DFT results

the reaction (CH3)3CNH2* → CH3C(CH2)(CH3)NH2* + H* on Ru(0001) precovered with 1.3 PhEt per nm², 1.59 nm² cell, PhEt: ethylbenzene by r2SCAN+rVV10//rev-vdW-DF2 (remark: the same calculation in rev-vdW-DF2 missed its lab check on clean surfaces' barriers) -> activation barrier from the adsorbed reactant 0.67 eV
splitting of cyclo[C(CH2CH3)(O)CHCHCHCH] into an ethylcyclopentadienyl ligand and atomic oxygen (all adsorbed) on the (100) face of iridium by optB88-vdW//rev-vdW-DF2 (remark: the same calculation in rev-vdW-DF2 missed its lab check) -> activation barrier from the adsorbed reactant 0.59 eV
reaction Rh(cod)(Cp)* → Rh(Cp)* + cod* on Rh(111) precovered with 7.6 CO per nm², 1.57 nm² cell, cod: 1,5-cyclooctadiene by optB88-vdW//rev-vdW-DF2 (remark: the same calculation in rev-vdW-DF2 missed its lab check on clean surfaces' barriers; the barrier may be too high, as the path starts above the reactants' lowest state; DFT didn't follow the whole path) -> activation barrier from the adsorbed reactant 2.11 eV
elementary step SiH4* → SiH3* + H* on RuSi(110) (CsCl structure, Ru/Si termination) precovered with 14.4 Si nm⁻², lateral cell area: 0.97 nm² by r2SCAN+rVV10//rev-vdW-DF2 (remark: the same calculation in rev-vdW-DF2 missed its lab check on clean surfaces' barriers; the surface itself rearranges) -> activation barrier from the adsorbed reactant 0.93 eV, reverse activation barrier from the separately adsorbed products 1.35 eV, energy of the transition state relative to the gas-phase reactant 0.72 eV
the reaction COH* → OH* + C* on Al/Cu-terminated η2-CuAl(001) (axes b < c < a) by r2SCAN+rVV10//rev-vdW-DF2 (remark: the same calculation in rev-vdW-DF2 missed its lab check) -> activation barrier from the adsorbed reactant 0.11 eV
the reaction SiH2I2* → SiH2I* + I* on Si-terminated PtSi(011) (axes b < a < c) precovered with 6.3 I per nm², 1.58 nm² cell by RPBE//rev-vdW-DF2 (remark: the surface itself rearranges; the barrier may be too high, as the path starts above the reactants' lowest state; the layer rearranges into a higher form than its reference, and a lower one may exist; the reactant is unbound in this method, so this means little) -> activation barrier from the adsorbed reactant 2.76 eV
I loss from SiH2I2* to give SiH2I* and I* on the Si-terminated (10-12) facet of TaSi2 already carrying 7.9 Br adatoms per nm², lateral cell area: 1.53 nm² by rev-vdW-DF2 (remark: this method missed its lab check on clean surfaces' barriers; the surface itself rearranges; an adsorbed state may be short-lived; it may split as it lands; the layer has a lower arrangement that the search missed; the layer rearranges into a higher form than its reference, and a lower one may exist; may include a further rebuilding of the surface; only an estimate, as no saddle converged) -> activation barrier from the adsorbed reactant 2.51 eV
reaction AlH(CH3)2* → Al(CH3)2* + H* on Al-terminated Al3Ti(110) precovered with 3.6 CH3CH(CH3)O per nm², lateral cell area: 1.4 nm² by RPBE//rev-vdW-DF2 (remark: the layer rearranges into a higher form than its reference, and a lower one may exist; an adsorbed state may be short-lived; the barrier may be too low, as DFT didn't follow the whole path; the reactant is unbound in this method, so this means little) -> activation barrier from the adsorbed reactant 1.15 eV
adsorbed H2O → adsorbed OH + adsorbed H on θ-CuAl2(101) with Al/Cu termination by RPBE//rev-vdW-DF2 -> activation barrier from the adsorbed reactant 0.50 eV, energy of the transition state relative to the gas-phase reactant 0.27 eV
CHCHC* dissociation into C2H2* and C* on the Al-terminated NiAl(100) surface by RPBE//rev-vdW-DF2 -> activation barrier from the adsorbed reactant 1.02 eV
the reaction Ru(tmm)(CO)3* → Ru(CH2C(CH)CH2)(CO)3* + H* on Al-terminated RuAl(100) precovered with 14.9 Al per nm², 1.61 nm² cell, tmm: trimethylenemethane by r2SCAN+rVV10//rev-vdW-DF2 (remark: the same calculation in rev-vdW-DF2 missed its lab check on clean surfaces' barriers; the surface itself rearranges; an adsorbed state may be short-lived; the layer is metastable; a lower path, on which other bonds change too, may exist) -> activation barrier from the adsorbed reactant 2.55 eV
ZrI* dissociation to Zr* + I* on Al-terminated ZrAl3(110) (D0₂₃ structure) by optB88-vdW//rev-vdW-DF2 (remark: the same calculation in rev-vdW-DF2 missed its lab check) -> activation barrier from the adsorbed reactant 0.97 eV
the reaction Ni(PF3)2* → Ni(PF3)* + PF3* on Ni/Si-terminated NiSi(010) (axes b < a < c) by optB88-vdW//rev-vdW-DF2 (remark: the same calculation in rev-vdW-DF2 missed its lab check) -> activation barrier from the adsorbed reactant 0.58 eV
iodine loss from adsorbed SiH2I2 (SiH2I2* → SiH2I* + I*) on the Mo/Si-terminated (110) slab of tetragonal MoSi2 by rev-vdW-DF2 (remark: this method missed its lab check; it probably has a faster way to split; further bonds break past the saddle) -> activation barrier from the adsorbed reactant 0.17 eV, energy of the transition state relative to the gas-phase reactant -2.67 eV
reaction SiHCl3* → SiHCl2* + Cl* on Si-terminated NiSi2(111) precovered with 7.8 CO per nm², lateral cell area: 1.15 nm² by r2SCAN+rVV10//rev-vdW-DF2 (remark: the same calculation in rev-vdW-DF2 missed its lab check on clean surfaces' barriers; the surface itself rearranges; the layer rearranges into a lower form than its reference; the layer has a lower arrangement that the search missed; counts from the reactant's rearranged layer; the top may be too high, as its layer is in a higher form than the reactant's; the layer is metastable; the barrier may be too low, as DFT didn't follow the whole path) -> activation barrier from the adsorbed reactant 2.07 eV
cleavage of hydrogen from surface-bound CH2C(CH)CH2, with CH2C(C)CH2 and H both staying adsorbed, on Ni2Al3(10-11) terminated by aluminum by RPBE//rev-vdW-DF2 -> activation barrier from the adsorbed reactant 1.76 eV
elementary step cyclo[CH(SiI3)CHCHCHCH]_ads → Cp_ads + SiI3_ads at the silicon-terminated Mo5Si3(110) surface by RPBE//rev-vdW-DF2 (remark: the barrier may be far too high, as the path may not begin at the reactant's lowest pose; DFT didn't follow the whole path) -> activation barrier from the adsorbed reactant 0.76 eV, energy of the transition state relative to the gas-phase reactant 0.53 eV
cyclo[CH(SiI3)CHCHCHCH]* → (Cp)* + SiI3* over ZrSi2(021) with Si termination, indexed with c < a < b by RPBE//rev-vdW-DF2 -> activation barrier from the adsorbed reactant 1.17 eV, energy of the transition state relative to the gas-phase reactant 1.21 eV
reaction Ir(acac)(CO)* → Ir(CO)* + acac* on Si-terminated IrSi(011) (axes b < a < c), acac: acetylacetonate by rev-vdW-DF2 (remark: this method missed its lab check; DFT didn't follow the whole path) -> activation barrier from the adsorbed reactant 0.36 eV
the reaction OC(O)CC(O)O* → CC(O)O* + CO2* on Pt(111) by RPBE//rev-vdW-DF2 -> activation barrier from the adsorbed reactant 0.72 eV
the reaction SiHCl3* → SiHCl2* + Cl* on Si/Ti-terminated Ti5Si3(0001) by RPBE//rev-vdW-DF2 (remark: the program warned about an electronic state; the saddle has no imaginary mode on a rigid slab; the barrier may be too low, as DFT didn't follow the whole path; it probably has a faster way to split) -> activation barrier from the adsorbed reactant 0.17 eV
elementary step MoOF4* → MoF4* + O* on C2H5-covered Mo(110) with 3.6 preadsorbed C2H5 per nm², lateral cell area: 1.12 nm² by RPBE//rev-vdW-DF2 (remark: the layer rearranges into a higher form than its reference, and a lower one may exist; it may split as it lands) -> activation barrier from the adsorbed reactant 0.14 eV
elementary step Si2H6* → SiH3SiH2* + H* on the Si-terminated (10-12) surface of NbSi2 at a preadsorbed Si coverage of 13.7 nm⁻², lateral cell area: 1.53 nm² by optB88-vdW//rev-vdW-DF2 (remark: the same calculation in rev-vdW-DF2 missed its lab check on clean surfaces' barriers; the layer has a lower arrangement that the search missed) -> activation barrier from the adsorbed reactant 0.74 eV, reverse activation barrier from the separately adsorbed products 1.72 eV, energy of the transition state relative to the gas-phase reactant 0.20 eV
H2O* dissociation to OH* and H* on the Al/Rh-terminated RhAl(110) surface at a preadsorbed AlCl coverage of 3.0 nm⁻², lateral cell area: 1.01 nm² by RPBE//rev-vdW-DF2 (remark: the search may have missed a lower arrangement of the layer) -> activation barrier from the adsorbed reactant 0.74 eV, reverse activation barrier from the separately adsorbed products 0.95 eV, energy of the transition state less that on the clean surface, both relative to the gas 0.07 eV